At the r2SCAN level, Fe₂AlS₄ (space group Fd-3m, cubic) (remark: the magnetic order is undecided) shows a largest atomic moment of 3.63 μB, a magnetisation of 0.00 T and a size of the spin polarisation at Fermi level of 0.0 %.
At the r2SCAN+U level, Co₂F₇ (space group C2/c, monoclinic) shows a volume of 13.3 Å³/atom.
At the r2SCAN+U level, Cs₂Os₂Mo₆O₂₇ (space group P-3, trigonal) shows a density of 3.50 g/cm³ and an energy above competing phases of 31 meV/atom.
According to r2SCAN, VCl₂ (space group Pbcn, orthorhombic) has an energy of formation of -1.67 eV/atom. Measurements on VCl2 (CdI2 type, P-3m1) find a formation enthalpy of -110 kcal/mol (298 K).
At the r2SCAN level, Cu₃ScSe₃ (space group P-31m, trigonal) shows an energy of formation of -0.78 eV/atom.
According to r2SCAN, HgCd₃O₄ (space group C2, monoclinic) has a volume of 13.8 Å³/atom.
According to r2SCAN, LuHfReNi (space group F-43m, cubic) has an energy of formation of -0.25 eV/atom.
At the r2SCAN level, K₄PdSn₄ (space group I-4, tetragonal) shows an energy of formation of -0.35 eV/atom.
According to r2SCAN, Cu₅Mn₄F₁₈ (space group C2, monoclinic) has a volume of 11.9 Å³/atom.
At the r2SCAN level, double perovskite Cs₂NaLaCl₆ shows a volume of 33.2 Å³/atom.
At the r2SCAN+rVV10 level, antifluorite Mg₂C shows a density of 2.54 g/cm³, an energy above competing phases of 153 meV/atom and a cohesive energy of 3.63 eV/atom. Experimentally, it has a density of 2.503 g/cm³ (cubic).
According to HSE06, Lu₂CdO₄ (space group Fd-3m, cubic) has a net moment of 0.00 μB/atom.